{"formula": "Sc₈In₂AlGa", "sg": "No. 44", "xc": "PET-MAD-S 1.6 (machine-learned potential)", "formation energy [eV per atom]": -0.46}
{"formula": "NbAsP", "sg": "No. 12", "xc": "N12", "formation energy [eV per atom]": -0.74}
{"formula": "BSiSbN₄", "sg": "No. 146", "xc": "r2SCAN", "formation energy [eV per atom]": -0.41}
{"formula": "Sc₂HfC₂", "sg": "No. 71", "xc": "MACE-MPA-0 (machine-learned potential)", "formation energy [eV per atom]": -0.61}